Calculated properties

DFT-r2SCAN predicts that Rb2Pt3Se4 (Fmmm) has a magnetization M of 0.00 Bohr magnetons per atom.
r²SCAN+U predicts that scheelite strontium tungsten oxide has a magnetization M of 0.00 Bohr magnetons per atom.
r²SCAN+D4 gives OH2SeCl4 (P1) a magnetization M of 0.00 Bohr magnetons per atom.
r²SCANh predicts that manganese difluoride (P-31m) has a magnetization M of 0.56 Bohr magnetons per atom.
DFT-r2SCAN gives Ni3Ga4 (P4/mmm) a magnetization M of 0.00 Bohr magnetons per atom.
DFT-PBE gives SmCd2 (Fd-3m) (remark: 4f moments left out) a magnetization M of 0.00 Bohr magnetons per atom.
DFT-r2SCAN predicts that LaYMg2Co4 (Pmm2) has a magnetization M of 0.77 Bohr magnetons per atom.
DFT-r2SCAN gives maricite sodium manganese(II) phosphate a magnetization M of 0.00 Bohr magnetons per atom.